Calculated properties

WInO4 (space group P-3m1), -2% biaxial strain in the (10-10) plane | PBEsol | E(ε) − E(0): 3.188 meV/atom | average in-plane stress (σ_xx + σ_yy)/2 (tensile > 0): -1.222 GPa
MnIr2Al4 (space group R-3m) | BEEF-vdW | D(E) averaged from about 0.2 eV below to about 0.2 eV above E_F: 0.320 states/eV per atom | spin polarization near the Fermi level: -21.77 % | largest local magnetic moment (spin contribution): 3.154 μ_B
InAlSbAs (space group P3m1) | SevenNet-0 (machine-learned potential) | compression modulus: 48 GPa
Be2Hf (space group P6/mmm), +1.5% uniaxial strain along [11-20] | HSE06 | atomic volume: 13.1 Å^3/atom
MnCoPd2Ni2 (space group P2/m), +0.75% uniaxial strain along [010] | HISS (remark: doubtful: the cell isn't fully relaxed) | D(E) averaged from about 0.2 eV below to about 0.2 eV above E_F: 0.237 states/eV per atom | spin polarization near the Fermi level: -20.86 % | largest local magnetic moment (spin contribution): 4.351 μ_B | E(ε) − E(0): -52.47 meV/atom | uniaxial normal stress (compression negative): 0.210 GPa
FeCo2PtN (space group P4/mmm) | HSE06 | D(E) averaged from about 0.2 eV below to about 0.2 eV above E_F: 0.219 states/eV per atom | spin polarization near the Fermi level: -58.24 % | largest local magnetic moment (spin contribution): 3.259 μ_B
Mg3CdPbSeTe4 (space group Cm) | LDA | atomic volume: 34.0 Å^3/atom
MgZnPbTiO6 (space group R3), on the lattice of MgZnPbMnO6 | r2SCAN (remark: doubtful) | orientationally averaged effective hole mass (harmonic average): 1.903 m_0
Mg2Ru2Ga3 (space group C2/m) | PBEsol | heat of formation: -0.23 eV/atom
ZnIn2Se4 (space group P-42m) | r2SCAN (remark: without LO-TO splitting) | highest Γ-point phonon frequency: 214 1/cm
SbInPAs (space group R3m) | r²SCAN+rVV10 (remark: doubtful: the cells may differ in a second way, such as a distortion that only some of them made, so their differences needn't come from the stated change) | D(E) averaged from about 0.2 eV below to about 0.2 eV above E_F: 0.135 states/eV per atom
YCr2AlO6 (space group R3), R3 order with 50% unlike pairs | r2SCAN (remark: not the ground state) | theoretical bandgap energy: 2.51 eV